First-principles data

| crystal | space group | method | remark | formation energy per atom [eV/atom] |
|---|---|---|---|---|
| InGaSSe | P-6m2 | LDA | - | -0.57 |
| HgCoO2 | R3m | TPSS | not the ground state; doubtful: it includes the strain energy of another functional's geometry | -0.34 |
| VCr2Sn | Fm-3m | WC | doubtful: it includes the strain energy of another functional's geometry | 0.09 |
| Y2Sc2BN5 | I4/mmm | PBEsol | doubtful: it includes the strain energy of another functional's geometry | -1.32 |
| WCo2Al | Fm-3m | MACE-MPA-0 (machine-learned potential) | - | -0.20 |
| Zn2SeTe | Pmn2_1 | PBEsol+D3 | - | -0.36 |
| Pt3Ni2Ge2Si3 | Cmmm | r²SCAN+rVV10 | doubtful: it includes the strain energy of another functional's geometry | -0.24 |
| ScAuSTe | Pmm2 | LDA | doubtful: it includes the strain energy of another functional's geometry | -0.96 |
| RbCs4I3Br2 | P4/mmm | PBE | - | -1.71 |
| Heusler FeNi2Si | Fm-3m | PBEsol | - | -0.32 |
| HfSnO4 | P-4m2 | MACE-MPA-0 (machine-learned potential) | - | -2.65 |
| Ba2BiSbS6 | Fm-3m | PBEsol | doubtful: it includes the strain energy of another functional's geometry | -0.86 |
| InGaPAs | Cm | r²SCAN+D3(BJ) | - | -0.37 |
| Al2Ga2SbBi3 | Pm | MACE-MPA-0 (machine-learned potential) | doubtful: it relaxed to a cell whose proportions differ from the given one's by over 8% | 0.03 |
| In2GaN2As | Imm2 | PBE+D4 | doubtful: it includes the strain energy of another functional's geometry | 0.02 |
| Sr2ZrSnO6 | I4/m | AM05 | doubtful: it includes the strain energy of another functional's geometry | -2.92 |
| W2Co3Ag | R-3m | revTPSS | doubtful: it includes the strain energy of another functional's geometry | 0.43 |
| MnZnPI | Cm | PET-OMat-S (machine-learned potential) | doubtful | -0.15 |
| SnGeS2 | Cm | PBEsol | - | -0.37 |
| ZrTaInC | P-6m2 | PBEsol | - | -0.65 |
| In2GaP3 | Imm2 | MACE-MPA-0 (machine-learned potential) | - | -0.28 |
| TaWMo2P4 | Pmm2 | r2SCAN | - | -0.69 |
| LiNb2O5 | Cmmm | r2SCAN | - | -2.64 |
| Ba2PbSnO6 | Fm-3m | RPBE | - | -1.73 |